| formula | space group | case | theory | remark | result | lab value |
|---|---|---|---|---|---|---|
| TiAgCu3Te4 | I222 | under biaxial strain of -2.4% in the (001) plane | HSE06 | - | computed band-gap energy 1.38 eV | - |
| TiGeO4 | I41/amd | same cell size and shape as ZrGeO4 | PBEsol | - | electron effective mass m* 2.67 m_e | - |
| SrMg2Bi2O8 | R-3 | - | MACE-MPA-0 (machine-learned potential) | - | G_VRH 14.36 GPa; modulus of elasticity (Hill average) 39.33 GPa; elastic stiffness c11 111.0 GPa; elastic stiffness c12 62.11 GPa; elastic stiffness c13 29.96 GPa; elastic stiffness c33 47.73 GPa | - |
| titanium dioxide (TiO2) | P63/mmc | - | r2SCAN | - | absorption edge at α = 10 μm⁻¹ 4.017 eV; spectral reflectance at 589 nm 8.458 %; index of refraction at 589 nm 1.820; imaginary refractive index (589 nm) 0.000; index of refraction at 193 nm 1.481; imaginary refractive index (193 nm) 0.580 | TiO2 (anatase, I41/amd): refractive index = 2.55 (visible) |
| RuCu4Ag4 | I4/mmm | - | PBEsol | - | lowest Γ-point phonon frequency excluding acoustic modes (imaginary reported as negative) 78.70 cm-1 | - |
| NiLa2Sb | Pnma | under uniaxial strain of -2% in the [001] direction | HSEsol | - | density of states within about 0.4 eV of the Fermi energy 0.579 states/eV per atom; E_strained − E_unstrained 1.819 meV atom⁻¹; applied uniaxial stress (σ > 0 for tension) -1.131 GPa | - |
| C9H8BrNO | P-1 | P = 4 GPa | GLLB-SC | - | computed minimum direct band gap 4.278 eV | - |
| AlB2-type hafnium diboride | P6/mmm | under uniaxial strain of +3% in the [0001] direction | CHGNet 0.3.0 (machine-learned potential) | - | lowest Γ-point phonon frequency excluding acoustic modes (imaginary reported as negative) 221.3 cm-1 | - |
| MnPtNi2 | P4/mmm | - | LDA | - | density of states within about 0.2 eV of the Fermi energy 1.237 states/eV per atom; Fermi-surface average of v_F 2.316 10⁵ m/s; spin polarisation near the Fermi level 24.69 %; largest single-site spin moment (m_max) 3.027 Bohr magnetons; E_MAE (easy axis > 0) 0.538 meV atom⁻¹; uniaxial magnetocrystalline anisotropy constant K_u (positive for easy axis) 7.132 MJ/m³ | - |
| L12 PtNi3 | Pm-3m | +3% uniaxial strain along [110] | PET-OMat-S (machine-learned potential) | - | E_strained − E_unstrained 7.095 meV atom⁻¹; applied uniaxial stress (σ > 0 for tension) 5.820 GPa | - |
| TlHoSe2 | R-3m | - | HSE06 | doubtful | computed band-gap energy 1.41 eV | - |
| CdSiF6 | R-3 | - | r2SCAN | doubtful | hole effective mass m_h* harmonically averaged over directions 2.640 m_e | - |